Simulation summary

When tetragonal BaSrTi2O6 in P4mm, tetragonal (+1.6% uniaxial strain along [110]) is calculated with PBEsol (remark: doubtful), the longest Sr–X distance (X = first-shell neighbor) is 2.827 Å.